Computed values

At the r2SCAN+rVV10 on rev-vdW-DF2 geometries level, an ordered monolayer of the thiol C18H38S (R-SH → RS* + ½ H2, R = octadecyl) on (111) face of bare nickel (remark: not checked against measurements; a small difference, which magnifies errors) shows a reaction energy per additional molecule as coverage goes from 3.85 to 4.81 nm⁻² (negative if favourable) of -3.4 eV and a reaction energy per additional molecule as coverage goes from 4.81 to 5.50 nm⁻² (negative if favourable) of -3.3 eV.
According to r2SCAN with HSE06 band edges, Ca on Al's site in InAl3As4 (space group P-43m) (an ordered alloy) (remark: a further charge may be stable; this method missed its lab check) has a max. stable charge state q of 0.00 e and a lowest stable charge state of -1 e.
At the r2SCAN meta-GGA level, an O atom (bonded to 2 In and 1 Ga; 3.47 Å from the defect) at an O vacancy holding two H (charge 0; as two H on metals; the missing O was bonded to 3 In; nearest metals In at 1.9 Å, In at 2.1 Å, In at 2.3 Å, In at 3.1 Å and Ga at 3.4 Å) in a-InGaZnO (In:Ga:Zn = 2:1:1) (remark: such values missed their lab check; a learned potential made the glass) shows an oxygen-17 quadrupolar coupling C_Q of 4.99 MHz and a η_Q of 0.78.
According to r2SCAN ΔSCF on r2SCAN+rVV10 geometries, an O atom (in C8H20N2OTa; bonded to H and Ta; accepting an H bond from O) of the adsorbed product of the step O-Ta(NtBu)(NEt2)2* + H2O → O-Ta(NtBu)(NEt2)(OH)* + HNEt2 (earlier: Ta(NtBu)(NEt2)3 binds at O-H and loses NEt2 as HNEt2) on hydroxylated hexagonal La2O3(0001), with 10.0 OH per nm² (coverage 0.83 per nm²) (remark: not checked against measurements; one of several forms of this termination; the surface is metastable, as it has a lower form; the product may have lower forms) has an initial-state part of BE(O 1s) − BE(1s of O bonded to 2 H in H₂O gas) of -1.34 eV.